Computed values

interstitial O in a-InGaZnO4 cooled at a rate of 270 K ps⁻¹, at a site where it rests at charge 0 as a peroxide ion, with O bonded to Zn at 1.91 Å, Ga at 2.05 Å, and O bonded to Ga at 1.98 Å, Zn at 1.99 Å
functional: r²SCAN
remark: a learned potential made the glass; not checked against measurements, and a related check on crystals missed; one site in one model
(2−/0) charge transition level above the VBM: 0.45 eV

hydroxylated anatase TiO2(001) (4.7 nm⁻² terminal OH) with 1.6 nm⁻² adsorbed HCl, 1.28 nm² surface cell
functional: r²SCAN+rVV10
valence band maximum of the slab relative to vacuum: -7.30 eV
conduction band minimum of the slab relative to vacuum: -5.00 eV

4H-carborundum, diffusion of interstitial Fe, path: the lowest for long-range travel within one plane, charge 0
functional: HSE06
remark: a rival form or path lies close; the supercell may bias an open shell's anisotropy; not checked against measurements
dE_m/dε for in-plane biaxial strain, (001) plane (ε > 0 in tension): -107 meV/%
smallest signed change in migration barrier per unit tensile strain over all orientations, uniaxial stress along [100]: -124 meV/%
maximum strain derivative of the migration barrier over orientations, uniaxial stress along [100] (tensile strain positive): 32 meV/%

gas-phase reaction Sb(NEtMe)3 + NH3 → Sb(NH2)(NEtMe)2 + HNEtMe
functional: r²SCAN-D4//PBE0-D3(BJ)
remark: not checked against measurements
enthalpy of reaction at 298 K: 3.0 kJ/mol

the aqueous cleavage of the In-P bond of In(OH)2(H2O)-PH2 (a cluster model of InP) by OH⁻, 3 further explicit waters, etchant at 1 mol/L, hydrolysis
functional: r²SCAN-D4/SMD//B3LYP-D4
remark: this method missed its lab check; the change with temperature is unreliable; the metal has fewer neighbors than in many solids, so may react far more easily than its film; the metal may hold too few waters; ωB97M-V's barriers on metals are below measured ones
log10(k_Eyring/s⁻¹) per bond at 80 °C with 1 mol/L etchant: -3.8

amorphous Al2O3 on amorphous InGaZnO4, O atom (bonded to 3 Al at 1.81 to 1.88 Å; 4.8 Å into the amorphous Al2O3 from the interface) in a stack
functional: PBEsol ΔSCF on HSE06 geometries
remark: atoms' shifts narrowly missed their lab check; one small model of the interface; the band offset between the layers probably has the wrong sign
O 1s binding energy shift relative to the average inside the amorphous InGaZnO4: 0.07 eV
O 1s binding-energy shift in the initial-state approximation, referenced to the mean line inside the amorphous InGaZnO4 layer: -1.22 eV
final-state contribution to the O 1s core-level shift relative to the mean line inside the amorphous InGaZnO4: 1.29 eV

m-phase Hf0.5Zr0.5O2 (P21/c) with a carbon content of 12.5% of all cations, stress-free, Hf14Zr14C4O64 SQS supercell, one configuration
functional: HSE06
mean strain-clamped static permittivity, electronic plus ionic: 15.6
smallest principal value of ε_r^S (static): 14.5
intermediate principal static dielectric constant (strain-clamped): 15.5
maximum principal value of the clamped static dielectric tensor (constant strain): 16.9

Mo(110), with half a layer of O in threefold hollows (2×1), O atom (bonded to H and C; donating an H bond to O) of intact adsorbed tBuCOOH, coverage 0.89 per nm²
functional: r²SCAN ΔSCF on r²SCAN+rVV10 geometries
remark: not checked against measurements
core-level O 1s binding-energy shift (relative to O bonded to H and C in gaseous tBuCOOH, after adding the adsorbate-free surface's work function): -1.49 eV
initial-state part of the O 1s shift (relative to O bonded to H and C in gaseous tBuCOOH, after adding the adsorbate-free surface's work function): 1.24 eV
final-state (screening) part of the O 1s shift (relative to O bonded to H and C in gaseous tBuCOOH, after adding the adsorbate-free surface's work function): -2.73 eV

L12-ordered CuAu3
functional: RPBE + Boltzmann transport with electron-phonon scattering
remark: the same calculation in r2SCAN missed its lab check
electron-phonon resistivity ρ_e-ph at T = 295 K: 5.21 μΩ cm
EMFP at 295 K (ρλ product / phonon-limited resistivity): 19.8 nm

dissociation of an isolated RuH2(PF3)2 molecule into RuH(PF3)2 and H⁻ upon capture of a free electron
functional: r²SCAN-D4//ωB97X-D3(BJ)
remark: not checked against measurements
thermodynamic energy threshold E_thr at 0 K: 2.19 eV

pair of neutral I and Pt atoms in vacuum, lowest state found, referenced to the free atoms
functional: scalar-relativistic PBE0
remark: not checked against measurements; lacks spin-orbit coupling, which matters here
interaction energy ΔE_int at 1.2 Å: 136.3 eV
interaction energy ΔE_int at 1.3 Å: 86.79 eV
interaction energy ΔE_int at 1.4 Å: 54.53 eV
interaction energy ΔE_int at 1.5 Å: 33.71 eV
interaction energy ΔE_int at 1.6 Å: 20.18 eV
interaction energy ΔE_int at 1.8 Å: 5.663 eV

gas-phase dissociative ionization e⁻ + GaCl3(NCMe) → GaCl2(NCMe)⁺ + Cl + 2 e⁻, NCMe: acetonitrile
functional: B2GP-PLYP-D3(BJ)//ωB97X-D3(BJ)
remark: not checked against measurements
thermodynamic energy threshold E_thr at 0 K: 10.72 eV

β-Si3N4(0001) covered with NH2 (6.0 nm⁻²) and NH (6.0 nm⁻²), band of the N-H stretch of NH bonded to two Si (the higher in wavenumber of 2 such; one mode per cell) at the reacting site after the step N-H* + Hf(OMe)4 → N-Hf(OMe)3* + MeOH, cell area 1.5 nm²
functional: r²SCAN+rVV10
remark: the product may have lower forms
average length of the stretching bonds: 1.014 Å
Cartesian spring constant between the bonded atoms along the internuclear axis: 40.7 eV/Å²

gallium zinc oxide (amorphous, 1 Ga per 1 Zn), O atom (bonded to 1 Ga and 2 Zn; 3.74 Å from the defect) at interstitial H (charge -1; as a hydroxyl; nearest metals Ga at 2.4 Å, Zn at 2.4 Å, Ga at 2.7 Å, Ga at 2.8 Å and Ga at 2.8 Å)
functional: r²SCAN
remark: such values missed their lab check; a learned potential made the glass; metals trap two of the electrons, and in HSE06 such forms are almost never as stable as charge +1; includes a lasting rearrangement of the glass
¹⁷O quadrupolar coupling constant C_Q: 4.94 MHz
asymmetry parameter η of the electric field gradient tensor: 0.60

ceria (cerium(IV) oxide) in Fm-3m, P dopant on an O site (P_O)
functional: r²SCAN
shortest P–Ce bond length, q = -1: 2.56 Å
displacement of P from the lattice site in charge state -1: 0.00 Å

H overlayer of adatoms on Si-terminated Mo3Si(110), surface cell area 1.35 nm²
functional: RPBE//rev-vdW-DF2
remark: not checked against measurements; lies above a mixture of thinner and denser layers in rev-vdW-DF2
mean energy of formation per adsorbate from H2(g) at 3.0 per nm²: 0.05 eV
mean energy of formation per adsorbate from H2(g) at 5.9 per nm²: 0.02 eV
mean energy of formation per adsorbate from H2(g) at 8.9 per nm²: 0.03 eV
mean energy of formation per adsorbate from H2(g) at 11.8 per nm²: 0.01 eV